DFT results

Compound	System	Functional	Remark	Result
(111) surface of silicon with every outermost atom terminated by a single hydrogen atom	etch step (*Si)GeF3 + HF(g) → *SiH + GeF4(g) (HF breaking the last Ge-Si back bond), simulation cell of 1.15 nm²	transition-state theory on HSE06-D3(BJ)//r2SCAN+rVV10	r2SCAN+rVV10 missed its lab check on barriers; a lower path may exist	log₁₀ of the barrier-crossing rate (s⁻¹ per free site) from the gas phase at 25 °C and 1 Torr -28.6; log₁₀ of the barrier-crossing rate (s⁻¹ per free site) from the gas phase at 250 °C and 1 Torr -15.2; log₁₀ of the barrier-crossing rate (s⁻¹ per free site) from the gas phase at 600 °C and 1 Torr -7.9; base-10 logarithm of the first-order rate constant in s⁻¹ for reaction of the adsorbed reactant at 25 °C -24.0; base-10 logarithm of the first-order rate constant in s⁻¹ for reaction of the adsorbed reactant at 250 °C -8.7; base-10 logarithm of the first-order rate constant in s⁻¹ for reaction of the adsorbed reactant at 600 °C -0.5
e + TaH₂F → F + TaH₂+ + 2e (dissociative ionization, gas phase)	-	r2SCAN-D4//ωB97X-D3(BJ)	not checked against measurements	thermodynamic threshold energy at 0 K 14.36 eV
amorphous InGaZnO_x (In/Ga/Zn molar ratio 2/1/2)	Zn atom (bonded to 4 O; 2.98 Å from the defect) at interstitial H (charge -1; as H on metal; nearest metals Ga at 1.7 Å, Ga at 1.8 Å, In at 2.7 Å, Zn at 3.0 Å and Ga at 3.3 Å)	r²SCAN	not checked against measurements; a learned potential made the glass; usually not the lowest form at this charge; without the cell's charged background, about 0.2 eV higher per unit of positive charge; with the core hole its sign may differ	initial-state zinc 1s core-electron binding energy minus its mean value in the film without defects 0.00 eV; change in the atom's initial-state Zn 1s binding energy on introducing the defect -0.22 eV
(2×2)-O/Ru(0001) with 1/4 ML of O at hcp sites	reaction AlMe3 → AlMe2* + Me* (dissociative adsorption), A = 1.01 nm² per surface cell	r2SCAN+rVV10	the saddle covers only a later part of the step	Bader atomic charge Q(Al) of the reacting atom in the transition-state structure 2.37 e; Bader atomic charge Q(C) of the reacting atom in the transition-state structure -0.33 e
amorphous InGaZnO_x (In/Ga/Zn molar ratio 1/3/6)	Ga atom (neighbours O at 1.85, 1.88, 1.92 and 2.02 Å; H at 1.85 Å; nearest metal Zn at 2.86 Å; 1.85 Å from the defect) at an O vacancy holding one H (charge 0; as H on metal; the missing O was bonded to 1 In, 1 Ga and 2 Zn; nearest metals Zn at 1.7 Å, Zn at 1.9 Å, Ga at 2.2 Å, In at 2.3 Å and Zn at 2.8 Å)	r²SCAN	not checked against measurements; a learned potential made the glass; it may ionize in a larger cell; this method's Ga and In couplings were 30 to 70% too small in two measured radicals; the isotropic part lacks core polarization; this form is never the stable one in HSE06	isotropic ⁶⁹Ga hyperfine interaction A_iso 213 MHz; smallest-magnitude principal value of the ⁶⁹Ga hyperfine tensor 199 MHz; ⁶⁹Ga hyperfine principal value (intermediate in magnitude) 199 MHz; principal ⁶⁹Ga hyperfine coupling constant of largest magnitude 240 MHz
bare Pt(111) versus amorphous SiO2 with 4.1 OH per nm²	initial uptake of HfCl4 after the inhibitor trimethoxy(propyl)silane (100 Pa; a full layer wherever it stays), precursor at 10 Pa	transition-state theory on optB88-vdW//r2SCAN+rVV10 (no better than guessing on published processes)	r2SCAN+rVV10 missed its lab check on sticking probabilities; first steps on ideal surfaces, not a film's selectivity; one patch of a glass that a learned potential made; the limits are for a further step that takes 1 s or no time; the slab has a lower form; this approach missed its lab check on selectivity; uptake on Pt(111) is rough	lower bound on log10 of the ratio of uptake rates, Pt(111) to SiO₂, at 150 °C -5.4; lower bound on log10 of the ratio of uptake rates, Pt(111) to SiO₂, at 250 °C 4.7; lower bound on log10 of the ratio of uptake rates, Pt(111) to SiO₂, at 350 °C 2.2; upper bound of log_10(r_Pt(111)/r_SiO₂), r = uptake rate, at 150 °C 0.0; upper bound of log_10(r_Pt(111)/r_SiO₂), r = uptake rate, at 250 °C 7.7; upper bound of log_10(r_Pt(111)/r_SiO₂), r = uptake rate, at 350 °C 7.3
sinoite (disilicon dinitride oxide)	substitutional Er impurity at the Si site (Er_Si)	HSE06	not checked against measurements	lowest thermodynamically stable charge state -1 e
Ti at the [1-10]-tilt Σ3 (111) symmetric grain boundary in bcc Mo	substitutional (Mo replaced), solute loading 2.91 atoms per nm²	r2SCAN + Landauer transport	this method missed its lab check on pure metals' clean boundaries; the solute hardly binds there; the solute's site lies off the boundary plane; may not be converged	increase in resistance-area product over the clean boundary 0.017 fΩ m²; resistance–area product (RA) 0.804 fΩ m²; 1 − T̄ (T̄ = mean electron transmission probability) 49.3 %; Landauer conductance per unit area 0.6133 ×10¹⁵ S/m²
Si at the [1-10]-tilt Σ11 (113) symmetric grain boundary in fcc Al	substitutional (Al replaced), solute loading 1.08 atoms per nm²	PBEsol + Landauer transport	the same calculation in r2SCAN missed its lab check on pure metals' clean boundaries; may not be converged	increase in resistance-area product over the clean boundary 0.002 fΩ m²; resistance–area product (RA) 0.292 fΩ m²; 1 − T̄ (T̄ = mean electron transmission probability) 30.7 %; Landauer conductance per unit area 1.050 ×10¹⁵ S/m²
a free-standing (001) film of 6 cation layers cut from monoclinic (P21/c) Hf0.5Zr0.5O2	Hf and Zr in alternate planes, with 1 × (3 O replaced by 2 N) on each face per 27 Å² cell	one-shot HSE06 on r2SCAN+rVV10 orbitals and geometries	not checked against measurements; the k-mesh can miss a band edge	electron affinity E_ea of the termination with the higher vacuum energy, using the bulk conduction band edge 3.25 eV; bulk-referenced electron affinity (lower-vacuum-level side) 3.18 eV
amorphous SiO2 with 4.1 OH per nm², carrying the product of O-H* + RuCp2 → O-Ru(C5H5)* + CpH	reaction Ru(C5H5)* + H2 → RuH(C5H5)* + H* (with that H on an atom that held the fragment), in-plane cell area 1.45 nm², pressure of the gas 10 Pa	transition-state theory on ωB97M-V//r2SCAN+rVV10	not checked against measurements; one patch of a glass that a learned potential made; the precursor's own reaction is doubtful; the slab has a lower form	base-10 logarithm of the unimolecular rate constant from the adsorbed state in s⁻¹ at 250 °C 3.3
HF adsorbed on the (10-12) facet of TaSi₂ with Si as the terminating layer	-	r2SCAN+rVV10//rev-vdW-DF2	the same calculation in rev-vdW-DF2 missed its lab check	E_ads (negative if bound) -0.23 eV
cyclo[C(O)CHCHCHCHCHCHCH] adsorbed on Cu(111)	-	rev-vdW-DF2	-	shortest O–Cu bond length between adsorbate and surface 2.11 Å; shortest C–Cu bond length between adsorbate and surface 2.20 Å; O–C bond distance in the adsorbate 1.35 Å; longest intra-adsorbate C-C bond length 1.45 Å
an O vacancy with added NH near the interface of amorphous SiO2 on amorphous InGaZnO4	3.3 Å into the amorphous InGaZnO4 from interface 1	HSE06	one site in one model; includes a wider rearrangement of the stack; a lower structure may be missing; the passivant doesn't stay bonded at the defect; an unsure charge correction; not checked against measurements	E_b (positive if bound) relative to an isolated NH radical at fixed charge +2 1.77 eV; binding energy E_B relative to the NH radical in vacuum (electron chemical potential at the VBM of amorphous InGaZnO₄, positive means bound) 4.64 eV; NH binding energy E_b (vs. free radical, positive = bound, E_F at a-InGaZnO₄ midgap) 2.02 eV
amorphous Si3N4 with 4.3 NH2 and 4.3 NH per nm²	etch step (*N)2(*NH)Si(NH2) + HF(g) + HF(g) → (*N)2SiF(NH2)···*NH2 + HF(g) (HF adding across the Si-N back bond (to *NH), with a second HF as the proton's relay), at the Si that starts bonded to N at 1.71, N at 1.71, N at 1.81 and N at 1.85 Å, 1.16 nm² cell	HSE06-D3(BJ)//r2SCAN+rVV10	one patch of a glass that a learned potential made; one site of one small amorphous model; the saddle covers only a later part of the step; the surface is metastable, as it has a lower form	calculated thin-slab band gap including surface states at the transition state 4.79 eV
the aqueous reaction HBr + Ga(OH)2(NH2)(H2O) → NH3 + GaBr(OH)2(H2O)	undissociated molecules at 1 mol/L in pure water, no explicit solvent	ωB97M-V/SMD//B3LYP-D4	checked against only a few measurements	ΔG at 25 °C -32.7 kJ mol⁻¹; electronic reaction energy ΔE -38.1 kJ mol⁻¹